According to r2SCAN meta-GGA, FeRu3Si6 in Pbcn has a G of 131 GPa and a Young's modulus of 326 GPa.

According to DFT-LDA, Er7In9O24 in R-3 has a G of 61 GPa and a Young's modulus of 163 GPa.

According to r2SCAN meta-GGA, B11 TiCu has a G of 67 GPa and a Young's modulus of 174 GPa. Experiment gives TiCu (amorphous) a Young's modulus of 96.7 GPa (293 K).

According to r²SCAN+rVV10, BeF2 in Cmc21 has a G of 16 GPa and a Young's modulus of 42 GPa.

According to r²SCAN+rVV10, RbGaSnTe4 in P4/nbm has a G of 8 GPa and a Young's modulus of 20 GPa.

According to r2SCAN meta-GGA, LiAg3Si2P4 in C2 has a G of 39 GPa and a Young's modulus of 100 GPa.

At the r²SCAN+rVV10 level, Dy3BeZrS7 in P63 shows a G of 40 GPa and a Young's modulus of 90 GPa.

At the r²SCAN+rVV10 level, Cd8Te7Se in F-43m shows a G of 14 GPa and a Young's modulus of 37 GPa.

At the DFT-LDA level, Rb2LiSi4As5Te2 in Cmc21 shows a G of 16 GPa and a Young's modulus of 42 GPa.

At the r2SCAN meta-GGA level, AlSiAs in Pmn21 shows a G of 51 GPa and a Young's modulus of 127 GPa.

According to r2SCAN meta-GGA, Zr2GeN4 in Fd-3m has a G of 127 GPa and a Young's modulus of 319 GPa.

At the r²SCAN+rVV10 level, BaAg2P4 in Fddd shows a G of 30 GPa and a Young's modulus of 79 GPa.

At the r2SCAN meta-GGA level, potassium iron disulfide (KFeS2) in P21/c shows a G of 6 GPa and a Young's modulus of 16 GPa.

According to r2SCAN meta-GGA, Mo7N6 in R-3m has a G of 189 GPa and a Young's modulus of 482 GPa.

According to r²SCAN+U, BaNi7Al4Ti2O18 in P-1 has a G of 94 GPa and a Young's modulus of 237 GPa.

According to r2SCAN meta-GGA, TiMnFeSi in F-43m has a G of 122 GPa and a Young's modulus of 313 GPa.

At the r²SCAN+rVV10 level, MoTeCl3O2F3 in Cm shows a G of 13 GPa and a Young's modulus of 32 GPa.

At the r2SCAN meta-GGA level, CsTlBa2V2O8 in P21 shows a G of 24 GPa and a Young's modulus of 62 GPa.

According to r²SCAN+rVV10, InBi2 in P-3m1 has a G of 17.2 GPa and a Young's modulus of 46 GPa.

According to r²SCAN+rVV10, ordered SnTe0.5Se0.5 in P21/m has a G of 18 GPa and a Young's modulus of 44 GPa.

At the r²SCAN+rVV10 level, NiPtS2Cl2 in R-3m shows a G of 22 GPa and a Young's modulus of 56 GPa.

According to r²SCAN+U, ordered Hf0.8Ti0.2O in P31m has a G of 135 GPa and a Young's modulus of 333 GPa.

At the r2SCAN meta-GGA level, Lu4Al2O9 in P21/c shows a G of 76 GPa and a Young's modulus of 195 GPa.

At the r²SCAN+rVV10 level, CuAu-ordered copper aluminum selenide in P-4m2 shows a G of 30 GPa and a Young's modulus of 80 GPa.

According to r²SCAN+U, LaCr3O6 in Pnma has a G of 93 GPa and a Young's modulus of 240 GPa.

According to r2SCAN meta-GGA, Ti2FeRu in Fm-3m has a G of 114 GPa and a Young's modulus of 290 GPa.

At the r2SCAN meta-GGA level, Th2S3-type dititanium trioxide shows a G of 162 GPa and a Young's modulus of 403 GPa. In experiments on Ti2O3 (α-Al2O3 type, R-3c), the shear modulus is 93.92 GPa (300 K, Hill average of single-crystal constants, ultrasonic pulse).

According to r2SCAN meta-GGA, TaNbC2 in P4/mmm has a G of 224 GPa and a Young's modulus of 547 GPa.

At the r²SCAN+U level, Lu3Cu6ScIn2O12 in P-31m shows a G of 39 GPa and a Young's modulus of 107 GPa.

According to r2SCAN meta-GGA, tantalum oxide nitride (TaON) in Pca21 has a G of 96 GPa and a Young's modulus of 255 GPa.

According to r2SCAN meta-GGA, TiNiP in Pnma has a G of 106 GPa and a Young's modulus of 271 GPa.

At the r2SCAN meta-GGA level, Zr3TiNb2N in Fd-3m shows a G of 55 GPa and a Young's modulus of 146 GPa.